compound & space group & system & functional & remark & result \\
\hline
L12 MnNi3 & - & substitutional lutetium impurity at the manganese site, substitution level 1/8 & PBEsol & - & N(E) within ~0.4 eV of EF 1.119 states/eV per atom; spin polarization around the Fermi energy 14.21 %; total spin moment ms of the cell 32.29 Bohr magnetons; highest spin magnetic moment among all atomic sites 3.124 Bohr magnetons \\
Ge5Si3C2 & Imm2 & (010) surface, 3.6 Å film & r2SCAN+SOC & doubtful & N(E) within ~0.2 eV of EF 0.256 states/eV per atom \\
WMo5C3 & Cm & neutral C vacancy (next to 4 Mo and 2 W), 36-atom cell, from the pure elements & r2SCAN & - & energy of formation 0.48 eV \\
hexagonal Zr4NiC3 & P6_3/mmc & - & PBEsol & - & N(E) within ~0.4 eV of EF 0.317 states/eV per atom \\
Y3Cu2Zn4 & C2/m & (001) surface, 7.6 Å film & r2SCAN & - & N(E) within ~0.2 eV of EF 0.917 states/eV per atom \\
MgRuAs & Pnma & neutral Mg-on-Ru antisite, 24-atom cell & r2SCAN+SOC & - & N(E) within ~0.4 eV of EF 0.390 states/eV per atom \\
(010)-oriented monoclinic Cd4HgS4Se surface & Cm & film 4.2 angstroms in thickness & HSE06 & - & ionization energy 6.39 eV \\
(110)-oriented tetragonal RhPt2Al3 surface & P4/mmm & film 4.1 angstroms in thickness & r2SCAN+SOC & - & N(E) within ~0.2 eV of EF 0.529 states/eV per atom \\
rhombohedral LaZnAsN & R3m & - & PET-OMat-S (machine-learned potential) & - & volume per atom 21.0 Å3/atom \\
RuPtP & F-43m & - & r2SCAN & - & N(E) within ~0.2 eV of EF 0.324 states/eV per atom; average vF 8.958 10⁵ m/s \\
orthorhombic Ta2Nb2Pt5 & Immm & - & vdW-DF-cx & - & N(E) within ~0.4 eV of EF 0.912 states/eV per atom \\
tetragonal Co2PtPd & P4/mmm & - & SevenNet-l3i5 (machine-learned potential) & - & volume per atom 13.5 Å3/atom \\